{"compound": "NbVF6", "space_group": "I4/mmm, no. 139", "method": "LDA", "remark": "doubtful: it includes the strain energy of another functional's geometry", "enthalpy of formation [eV per atom]": -3.1}
{"compound": "Mg3Sr", "space_group": "Fm-3m, no. 225", "method": "r²SCAN", "enthalpy of formation [eV per atom]": 0.0}
{"compound": "Co2NiIn3", "space_group": "C2/m", "method": "r²SCAN", "enthalpy of formation [eV per atom]": 0.3}
{"compound": "Li2CaBr4", "space_group": "C2/m, no. 12", "method": "rev-vdW-DF2", "enthalpy of formation [eV per atom]": -2.0}